Calculated properties

Q: What does DFT (r2SCAN) give for the (010) face of monoclinic Ag₃Al₅ (Cm) (d_slab = 7.3 Å)?
A: The surface energy is 1.01 J m⁻².

Task: estimate the hybrid DFT (HSE06) result for monoclinic Mn₂FeCoC₄ (C2) (remark: doubtful).
Answer: cell volume per atom 10.3 A^3/atom

Task: estimate the DFT-PBEsol result for the (010) surface of ZrTaC2 (C2/m) (8.0 Å film).
Answer: vacuum work function 3.67 eV

Task: estimate the optB88-vdW result for the (001) surface of La3Ni3Ge2 (Cmcm) (7.9 Å film).
Answer: calculated E_gap 0.00 eV

Q: What does SG4 give for a neutral Hf vacancy (next to 4 Se and 2 Te) in HfSeTe (Cm) (27-atom cell)?
A: The electronic density of states near the Fermi level (within about 0.4 eV) is 0.405 states/eV per atom.

Q: What does r²SCAN+SOC give for the (001) face of tetragonal BaPt₄In₆ (I4̄2m) (d_slab = 10.0 Å)?
A: The calculated E_gap is 0.00 eV.

Task: estimate the rev-vdW-DF2 result for monoclinic Sn₂PtS₄Se₂ (Cm) (remark: doubtful).
Answer: conduction-band effective mass 0.66 m_e

Q: What does DFT (r2SCAN) give for Li2BaSiTe4 (I-42m)?
A: The cell volume per atom is 31.9 A^3/atom.